Within optB86b-vdW, PbBi$_2$O$_4$ [P2, no. 3] is found to have a formation energy per atom of -1.25 eV/atom.

SiAs2Se4 [P42/m] was studied in r2SCAN+rVV10, where its formation energy per atom equals -0.26 eV/atom.

KLu2Sc3Ir4Au2 [P4/mmm] was studied in PBEsol, where its formation energy per atom equals -0.80 eV/atom.

Within vdW-DF-cx, Hf2Bi2N [R-3m] is found to have a formation energy per atom of -0.86 eV/atom.

Within r2SCAN, Zn$_7$Ge(SH)$_{16}$ [C2, no. 5] is found to have a formation energy per atom of -0.43 eV/atom.

Within r2SCAN, TiNbAl2 [Cmmm] is found to have a formation energy per atom of -0.41 eV/atom.

Within r2SCAN, ScMo3B8 [Fmmm] is found to have a formation energy per atom of -0.53 eV/atom.

Within r2SCAN, Mn5SiB2 [I4/mcm] is found to have a formation energy per atom of -0.35 eV/atom.

Within r2SCAN, Er$_2$CdS$_4$ spinel is found to have a formation energy per atom of -1.97 eV/atom.

Within r2SCAN0, Er$_6$MnAl$_5$O$_{18}$ [P$\bar{1}$, no. 2] is found to have a formation energy per atom of -3.65 eV/atom.

SrPbSnTeSe$_2$ [Cm, no. 8] (spin polarisation off) was studied in r2SCAN+rVV10, where its formation energy per atom equals -1.06 eV/atom.

Within r2SCAN, Ga$_2$GeO$_5$ [P6/m, no. 175] is found to have a formation energy per atom of -1.91 eV/atom.